| formula | space group | case | functional | remark | A_iso(⁶⁹Ga) [MHz] | ⁶⁹Ga anisotropic hyperfine parameter b (A∥ = a + 2b) [MHz] |
|---|---|---|---|---|---|---|
| InGaZnO4 (IGZO) | P2/m | zinc divacancy (V_Zn–V_Zn), Ga and Zn ordered in rows, charge -1, spin 1/2, about C1 symmetry, nucleus: Ga with 5 O at 1.88 to 2.06 Å, 2.89 Å from the atom with the most spin | r2SCAN on HSE06 geometries | the isotropic part lacks core polarization; in a test radical the isotropic part was over 25% off the all-electron value | -61.0 | 1.68 |